Simulation summary

According to one-shot HSE06 on r²SCAN+rVV10 orbitals and geometries, a t-ZrO2 (112) slab in vacuum (P42/nmc, 8 cation layers) (indexed on a 3.6 × 3.6 × 5.2 Å cell, 2×1 cell, bare) (remark: not checked against measurements; it may have no barrier to the lower form; only metastable; the k-mesh can miss a band edge) has an ionisation energy (mean of both faces) of 7.06 eV, an electron affinity (mean of both faces) of 1.92 eV and a theoretical band gap (counting any surface states) of 5.1 eV. According to HSE06 on r²SCAN+rVV10 geometries, a free-standing (010) film of 2 cation layers cut from polar orthorhombic (Pca21) Hf0.5Zr0.5O2 (polar axis c, Hf and Zr in alternate planes, with 2 H2O taken up on each face per 27 Å² cell) (remark: not checked against measurements; sensitive to the arrangement of H; the k-mesh can miss a band edge) has an ionisation energy (mean of both faces) of 8.00 eV, an electron affinity (mean of both faces) of 1.68 eV and a theoretical band gap (counting any surface states) of 6.3 eV. At the one-shot HSE06 on r²SCAN+rVV10 orbitals and geometries level, a free-standing rock-salt (Fm-3m) MgO(100) slab with 8 cation layers (2×2 cell, with 1 × (O replaced by 2 Cl) on each face per 35 Å² cell) (remark: this method missed its lab check; the k-mesh can miss a band edge) shows an ionisation energy (from the bulk band edge, mean of both faces) of 9.39 eV. At the r²SCAN+rVV10 level, a free-standing (100) slab of monoclinic (P21/c) HfO2 with 2 cation layers (bare) (remark: not checked against measurements; the k-mesh can miss a band edge) shows an ionisation energy (mean of both faces) of 7.64 eV, an electron affinity (mean of both faces) of 3.48 eV and a theoretical band gap (counting any surface states) of 4.2 eV. At the HSE06 on r²SCAN+rVV10 geometries level, a substrate-free film with 4 layers of cations cut parallel to (100) from a theta-phase Al2O3 crystal (C2/m) (indexed on a 11.8 × 2.9 × 5.6 Å cell, bare) (remark: not checked against measurements; the k-mesh can miss a band edge) shows an ionisation energy (mean of both faces) of 8.01 eV, an electron affinity (mean of both faces) of 1.79 eV and a theoretical band gap (counting any surface states) of 6.2 eV. At the r²SCAN+rVV10 level, a free-standing (110) film of 7 cation layers cut from zinc blende (F-43m) GaN (indexed on a 4.5 × 4.5 × 4.5 Å cell, bare) (remark: not checked against measurements; the k-mesh can miss a band edge) shows an ionisation energy (mean of both faces) of 6.02 eV, an electron affinity (mean of both faces) of 4.10 eV and a theoretical band gap (counting any surface states) of 1.9 eV. At the HSE06 on r²SCAN+rVV10 geometries level, a free-standing (101)-cut membrane of rutile-structured TiO2 (P42/mnm) comprising 6 cationic layers (at -2% biaxial strain, bare) (remark: this method missed its lab check; the k-mesh can miss a band edge) shows an ionisation energy (from the bulk band edge, mean of both faces) of 7.68 eV.